PdCuIn4 [P4/mmm] by HSE06 -> elastic constant C11 113.5 GPa, elastic constant C12 46.77 GPa, elastic constant C13 50.33 GPa, elastic constant C33 125.6 GPa, elastic constant C44 33.06 GPa
Ir3Rh [P4/mmm], neutral Ir-on-Rh antisite, 32-atom cell, Ir-rich by r2SCAN+SOC -> formation energy -0.04 eV
TlCuTiTe3 [No. 11], (010) surface plane, 3.9 Å slab by HSE06 -> calculated smallest direct gap 1.786 eV
Au5Cu3 [No. 65], neutral gold monovacancy (V_Au) (site 2 of 3), simulation box of 32 atoms by r2SCAN -> density of states within about 0.4 eV of the Fermi level 0.282 states/eV per atom
hexagonal Ni3In, nickel-site copper (Cu_Ni), substituted fraction x = 1/18 by PBEsol -> density of states within about 0.4 eV of the Fermi level 1.172 states/eV per atom, spin polarisation near the Fermi level -11.07 %, largest spin moment on one atom 0.122 μB
Nb4SeS7 [No. 156] by r2SCAN-L -> density of states within about 0.4 eV of the Fermi level 0.544 states/eV per atom
Na2LaSbTe4 [P2/m] by r2SCAN -> formation energy -1.09 eV/atom
TiRu2NiAl2 [No. 99], aluminum-site gallium (Ga_Al) (next to 5 Al, 4 Ni, 4 Ru and 1 Ti), substituted fraction x = 1/8 by PET-MAD-S 1.6 (machine-learned potential) -> substitution energy 0.59 eV
nickel(II) selenide (NiSe) [No. 166], ultrathin sheet, 4-layer stack by LDA -> density of states within about 0.2 eV of the Fermi level 0.756 states/eV per atom
Ge2Si5C [Cm], B substituting for Si (site 4 of 5), 1 in 30 by HSE06 -> density of states within about 0.4 eV of the Fermi level 0.082 states/eV per atom
Fe2CoPd9 [No. 123] by PBEsol -> density of states within about 0.4 eV of the Fermi level 1.141 states/eV per atom, spin polarisation near the Fermi level -53.80 %, largest spin moment on one atom 3.288 μB
Bi3Sb3Se2Te7 [No. 8], selenium-site arsenic (As_Se) (next to 1 Bi and 2 Sb), substituted fraction x = 1/6 by r2SCAN+rVV10 (remark: doubtful: it includes the strain energy of another functional's geometry) -> substitution energy 0.95 eV
CdZn4SeTe4 [Imm2], (100) surface, 6.4 Å film by PET-OMat-S (machine-learned potential) -> surface energy 0.25 J/m2
Pd8InGa2 [No. 71], (001) surface plane, 12.1 Å slab by PBEsol -> surface energy 1.68 J/m2
Sr3ZnIn [No. 63], (001) surface plane, 5.6 Å slab by r2SCAN -> work function 2.75 eV
Mg3Hf3Zr [No. 176], (0001) surface plane, 4.9 Å slab by PBEsol -> work function 3.87 eV
La2Au4CuGa3 [No. 115] by PET-OMAD-S (machine-learned potential) -> elastic constant C44 18.36 GPa, Poisson's ratio (Hill average) 0.442
ZrCuSn [No. 187] by PET-MAD-S 1.6 (machine-learned potential) -> volume 18.8 Å³/atom
Ni6In2C [No. 225], (111) surface plane, 4.3 Å slab by PBEsol -> surface energy 1.58 J/m2
Ti2MoRh [No. 225] by r2SCAN -> density of states within about 0.4 eV of the Fermi level 0.790 states/eV per atom
Sc3Zn4SnSi [P-6] by r2SCAN -> density 5.674 g/cm³, mean distance to the nearest neighbour 2.643 Å, lattice constant a 6.630 Å, lattice constant c 4.175 Å, mean distance from Si to its 9 nearest neighbours 2.713 Å, mean distance from Sn to its 9 nearest neighbours 2.851 Å
Ti5NbC2N4 [No. 156], neutral niobium on the titanium site (Nb_Ti) (site 4 of 5), simulation box of 48 atoms by PBEsol (remark: doubtful: the cells may differ in a second way, such as a distortion that only some of them made, so their differences needn't come from the stated change) -> density of states within about 0.4 eV of the Fermi level 0.328 states/eV per atom
Nb5Se4 [I4/m], Ta substituting for Nb (12-fold site), 1 in 15 by PBEsol -> substitution energy 0.22 eV
RuIr2NiAl4 [No. 99], iridium-site platinum (Pt_Ir) (14-fold site), substituted fraction x = 1/8 by r2SCAN -> lattice constant a 2.990 Å, lattice constant c 11.65 Å, mean distance from the doped site to its 14 nearest neighbours 2.767 Å, change in volume per atom 0.452 %